Compound & Symmetry & Method & Bulk modulus [GPa] \\
\hline
C18H14O2Se2 & P-1 & rVV10 & 15 \\